TiCl4 on θ = 0.25 ML O (hcp hollows, 2×2) on Ru(0001), coverage 0.99 per nm², intact / r2SCAN+rVV10 (remark: partly dissociated, with a bond stretched by over 18%; at best metastable, as a reacted form is lower in r2SCAN+rVV10; a bond of the surface opens) / shortest Ti(adsorbate)-Ru(surface) bond length: 3.00 angstrom / shortest Cl(adsorbate)-Ru(surface) bond length: 2.41 angstrom / shortest Ti(adsorbate)-O(surface) bond length: 1.71 angstrom / largest Ti-Cl bond length change, adsorbed minus free molecule: 0.536 angstrom